Computed values

Compound	Symmetry	System	Method	Result
La2NiO4	P42/ncm	(100) surface	the study of adsorption in HSE06+D4 (starting from r2SCAN's structures)	HSE06-D4 adsorption energy of OH -0.03 eV
KFeAs2O7	P-1	-	r2SCAN+rVV10	net magnetic moment μ 0.0 Bohr magnetons per atom